Nb<sub>4</sub>Si<sub>3</sub> in No. 15; r2SCAN meta-GGA; ρ: 6.83 g/cm^3; decomposition energy ΔE<sub>d</sub> (compound minus competing phases): 39 meV/atom; cohesive energy E<sub>c</sub>: 6.34 eV atom⁻¹; DOS at the Fermi level: 0.50 per eV per atom
Ba3Ni2O5 in Pmma; r2SCAN+U; calculated min. direct gap: 1.74 eV
MgB<sub>12</sub>H<sub>9</sub> in No. 164, (10-10) surface plane; r2SCAN meta-GGA; surface formation energy: 0.7 J/m2
VMnI<sub>4</sub> in No. 43; r2SCAN+U+rVV10; G-modulus: 18 GPa; modulus of elasticity in tension: 45 GPa
Sn<sub>2</sub>AuSiAs<sub>3</sub> in No. 1; r2SCAN+rVV10; volume: 23 Å³/atom
CrMn<sub>3</sub>CuO<sub>8</sub> in No. 160; r2SCAN+U; volume: 11 Å³/atom
Ba2RhO5 in Pnma; r2SCAN meta-GGA; volume: 15 Å³/atom
PtZr<sub>4</sub>Si<sub>4</sub> in No. 38; r2SCAN meta-GGA; bulk modulus B<sub>0</sub>: 163 GPa
rutile manganese(II) fluoride in No. 136, type: fluorite; the RPA on a second structure type (on r2SCAN's orbitals); ΔE<sub>RPA</sub> of the fluorite-type structure relative to this phase: 25 meV/atom; absolute value of ΔE<sub>RPA</sub> relative to the fluorite polymorph: 25 meV/atom
NbCrMnO<sub>6</sub> in No. 102; r2SCAN+U; magnetic moment: 0.0 μB/atom
Ti<sub>3</sub>ScN<sub>5</sub> in No. 63; r2SCAN meta-GGA; heat of formation: -1.7 eV atom⁻¹
Mn4NiSiB2 in I4/mcm; r2SCAN meta-GGA; heat of formation: -0.3 eV atom⁻¹
Ca2Al5F19 in P21/m; r2SCAN meta-GGA; ρ: 3.17 g/cm^3; decomposition energy ΔE<sub>d</sub> (compound minus competing phases): 21 meV/atom; cohesive energy E<sub>c</sub>: 5.43 eV atom⁻¹
FeSbO<sub>4</sub> (iron antimonate) in No. 113; r2SCAN+U; calculated band gap: 2.4 eV
RuY<sub>2</sub>O<sub>6</sub> in No. 19; r2SCAN meta-GGA; heat of formation: -2.6 eV atom⁻¹
GaTa3N6 in P1; r2SCAN meta-GGA; magnetic moment: 0.0 μB/atom
VMg<sub>8</sub>O<sub>9</sub> in No. 164; r2SCAN+U; stabilisation energy of spiral magnetic order with respect to the lowest-energy collinear order: 10.5 meV per magnetic atom; spin rotation per unit length along the spiral propagation direction: 806 ° per nm; spin-spiral period: 4 Å; departure from collinearity between the closest mutually rotated neighbouring moments in the spiral: 60 °
ZnPd<sub>2</sub>Ni in No. 139; r2SCAN meta-GGA; volume: 13 Å³/atom
In<sub>2</sub>Be<sub>3</sub>O<sub>4</sub> in No. 121; r2SCAN meta-GGA; magnetic moment: 0.0 μB/atom
MgSb<sub>2</sub>SiTe<sub>6</sub> in No. 2, no spin; r2SCAN+rVV10; volume: 33 Å³/atom
ordered CuTe<sub>0.5</sub>S<sub>1.5</sub> in No. 2, no spin; r2SCAN+rVV10; volume: 20 Å³/atom
CdNa<sub>4</sub>O<sub>3</sub> in No. 44; DD-RSH-CAM with spin-orbit coupling; calculated band gap: 4.4 eV
ZrZnLa<sub>2</sub>O<sub>6</sub> in No. 14; r2SCAN+rVV10; heat of formation: -3.4 eV atom⁻¹
Ta<sub>2</sub>HfO<sub>7</sub> in No. 52; r2SCAN+rVV10; ρ: 8.97 g/cm^3; decomposition energy ΔE<sub>d</sub> (compound minus competing phases): 38 meV/atom; cohesive energy E<sub>c</sub>: 7.64 eV atom⁻¹